Simulation summary

amorphous SiO2 surface with 4.1 OH groups per nm², band of the antisymmetric C-H stretch of CH3 bonded to O (the lower in wavenumber of 2 such; one mode per cell) at the reacting site after the step O-H* + O-Hf(OMe)3* → (O)2Hf(OMe)2* + MeOH (earlier: Hf(OMe)4 monomer binds at O-H and loses OMe as MeOH), slab model with a cell area of 1.5 nm² / GGA-PBEsol (remark: such values missed their lab check in r2SCAN+rVV10; one small patch, and a learned potential made the glass; the product may have lower forms) / harmonic frequency: 2941 cm⁻¹